Calculated properties

H transfer to the surface (Si3H8* → SiH3SiHSiH3* + H*) on the Si-terminated (112) slab of tetragonal MoSi2 with a preadsorbed F layer of 14.5 atoms nm⁻², surface cell area 1.24 nm²
functional: rev-vdW-DF2
remark: this method missed its lab check on clean surfaces' barriers; the layer has a lower arrangement that the search missed; the surface itself rearranges; counts from the reactant's rearranged layer; may include a further rebuilding of the surface
TS energy vs. gas-phase reactant: 0.67 eV
transition-state energy relative to that on the clean surface, both referenced to the gas phase: 0.83 eV

alpha-cristobalite SiO2 (101) surface carrying 4.9 × 10¹⁴ single silanols/cm², loss peak (mostly the free O-H stretch of hydrogen-bonded OH2 bonded to Mg) in the infrared difference spectrum (after less before, reacting groups only, field normal to the surface, 20 cm-1 line width) of the step Mg-O-H* + HfCl4 → Mg-O-HfCl3* + HCl (earlier: MgCp2 binds at O-H and loses Cp as CpH, then H2O replaces the grafted group's Cp with OH, releasing CpH), cell area 1.6 nm²
functional: r²SCAN+rVV10
remark: not checked against measurements; other bonds also changed, which the equation doesn't show; the product may have lower forms
decrease in IR intensity per cell (single-line equivalent, matched by peak height): 6.6 km/mol

tetragonal (P42/nmc) ZrO2 with Y on 6.25% of the cation sites and V on 6.25% of the cation sites, stress-free, one quasi-random Zr28Y2V2O64 cell
functional: r²SCAN+rVV10
CN_eff(O): 3.0
mean interatomic distance from O to its bonded neighbors: 2.100 angstrom

amorphous indium gallium zinc oxide with an atomic ratio of In:Ga:Zn = 1:3:2, In atom (with a share of the trapped electrons; neighbours O at 2.11, 2.22, 2.35, 2.45 and 2.49 Å; nearest metal In at 2.74 Å; 5.95 Å from the defect) at interstitial H (charge -1; as a hydroxyl; nearest metals Ga at 2.3 Å, Zn at 2.5 Å, Zn at 3.0 Å, In at 3.2 Å and Zn at 3.4 Å)
functional: HSE06 on r²SCAN geometries
remark: such values missed their lab check, which had only other elements; a learned potential made the glass; metals trap two of the electrons, and in HSE06 such forms are almost never as stable as charge +1
¹¹⁵In NQCC (C_Q): -447 MHz
electric field gradient asymmetry parameter: 0.75

reaction Al(N(CH3)2)3* → Al(N(CH3)2)2* + N(CH3)2* on Al/Sc-terminated Al3Sc(111) precovered with 2.0 acac per nm², 2.03 nm² cell, acac: acetylacetonate
functional: harmonic transition-state theory on r²SCAN+rVV10//rev-vdW-DF2
remark: the same calculation in rev-vdW-DF2 missed its lab check on clean surfaces' barriers; may be too fast, as any rise to the separated fragments isn't counted
common logarithm of the reaction probability per surface collision from the gas phase at 300 °C, layer blocking not included: -0.1

the reaction N2H4* → NH2NH* + H* on Mo(110) precovered with 1.7 C6H6 per nm², 1.75 nm² cell
functional: harmonic transition-state theory on optB88-vdW//rev-vdW-DF2
remark: the same calculation in rev-vdW-DF2 missed its lab check on clean surfaces' barriers
log10 of the forward rate constant in s⁻¹ at 200 °C: 8.4
log10 of the forward rate constant in s⁻¹ at 300 °C: 9.2
log10 of the forward rate constant in s⁻¹ at 400 °C: 9.7
log10 of the reverse reaction rate per site in s⁻¹ at unit coverages and 300 °C: -2.9

F-43m SiGe with [Mg_Si] = 1.5×10²¹ cm⁻³ (6.25% of Si sites), ordered alloy, neutral dopants in a periodic supercell, undoped r2SCAN lattice parameters, without SOC
functional: r2SCAN meta-GGA
remark: not checked against measurements
doping-induced shift of the lowest VBM-derived level: -0.741 eV
spectral weight carried by the lowest component of the split valence band maximum: 21 %
ΔE on doping of the 2nd-lowest split VBM level: 0.407 eV
spectral weight w of the second-lowest-lying state split from the VB edge: 75 %

bulk crystalline CoO (space group Fm-3m), etch reaction CoO(s) + 2 HCl(g) + CO(g) → CoCl2(CO)(g) + H2O(g)
functional: rev-vdW-DF2//r²SCAN+rVV10
remark: only r2SCAN+rVV10 has a lab check's verdict; another spin state is close in energy
overall energy of reaction per atom etched: -0.74 eV

amorphous InGaZnO4 bearing 6.9 OH groups per square nanometer, N atom (bonded to 2 C and Hf; N-C 1.45 Å, N-Hf 2.01 Å; one of 2 alike) of intact adsorbed Hf(NEtMe)4, coverage 0.43 × 10¹⁴ cm⁻²
functional: HSE06 ΔSCF on r²SCAN+rVV10 geometries
remark: not checked against measurements; one small patch, and a learned potential made the glass; the surface is metastable, as it has a lower form; at best metastable, as a reacted form is lower
binding-energy offset of the N 1s photoemission line from that of N bonded to one Hf and 2 C in Hf(NMeEt)4 gas: -0.18 eV

individual Al atom on the (110) surface of V
functional: DFT (PBEsol)
remark: the same calculation in r2SCAN+rVV10 missed its lab check on barriers
minimum activation energy for surface diffusion by hopping: 0.066 eV

V_O + F near the HfSiO4/Si(001) interface, 0.4 Å into the amorphous HfSiO4 from interface 1, the upper (001) face of silicon against HfSiO4
functional: r2SCAN meta-GGA
remark: one site in one model; shallow levels aren't counted
charge state of lowest formation energy over the whole Si band gap: 1 e

the aqueous cleavage of the Si-Ge bond of Si(GeH3)(OH)2-GeH3 (a cluster model of SiGe) by F⁻, 6 further explicit waters, etchant at 1 mol/L, associative path
functional: PBE0-D3(BJ)/SMD//B3LYP-D4
remark: this method missed its lab check; the change with temperature is unreliable; ωB97M-V's barriers for Ge and SiGe are far above those from measured etch rates
lg(k/s⁻¹) per bond from Eyring theory at 80 °C and c(etchant) = 1 mol/L: 5.9

substitutional F on the O site in amorphous Ga-Zn-O (Ga:Zn = 1:1), Ga–O bond distances of 1.85, 1.86 and 1.87 Å at this oxygen site before the defect is introduced
functional: r2SCAN meta-GGA
remark: a learned potential made the glass; not checked against measurements; one site in one model; the ion has left its site, so it's more like an interstitial near a neutral vacancy; includes a lasting rearrangement of the glass
(−1/+1) transition level below the conduction band: -0.46 eV

Zn-doped Si (Fd-3m, 7.7×10²⁰ cm⁻³, 1.56 at.% substitutional Zn), neutral dopants in a periodic supercell, undoped r2SCAN lattice parameters, without SOC
functional: LAK on r²SCAN geometries
remark: not checked against measurements; its carriers are neither clearly free nor bound; the valence band edge is ill-defined
computed mean energy of the minority-spin in-gap impurity band above the valence band maximum: 0.14 eV
computed minimum energy E_min of the impurity-derived minority-spin gap states (vs. VBM): -0.05 eV
computed top of the minority-spin in-gap impurity band relative to the VBM: 0.39 eV
filling fraction of the minority-spin dopant-induced band in the bandgap: 30 %
Zn contribution to the minority-spin impurity band in the band gap: 16 %
contribution from the neighbours of Zn to the impurity band in the band gap (minority spin): 28 %

gas-phase ligand exchange between InF3 and SiH2Cl2 to form InHF2 and SiHCl2F
functional: transition-state theory with Eckart tunneling on r²SCAN-D4//ωB97X-D3(BJ)
remark: not checked against measurements; overstated, as the saddle lies below the reactants
log10 k at 100 °C (high-pressure limit, k in cm³ molecule⁻¹ s⁻¹): -12.5
log10 k at 200 °C (high-pressure limit, k in cm³ molecule⁻¹ s⁻¹): -12.9
log10 k at 300 °C (high-pressure limit, k in cm³ molecule⁻¹ s⁻¹): -13.2
log10 k at 400 °C (high-pressure limit, k in cm³ molecule⁻¹ s⁻¹): -13.4

N on Si's site near the interface of SiO2 on Si(001), 1.5 Å into the Si from interface 2, at a site bonded to 2 O + 2 Si
functional: HSE06 hybrid DFT
remark: one site in one model; one charge is only metastable; a nearby site is lower; a lower state of another sort isn't counted; includes a wider rearrangement of the stack; its rebonding leaves an atom further out short of a bond; this method missed its lab check; includes rebonding
total mass-weighted displacement, -1/-3: 13.9 amu^½ Å